Calculated properties

According to r²SCAN, Al₅Ti₂ (No. 12) has a mean distance from the Ti site to its 12 nearest neighbours of 2.830 Å.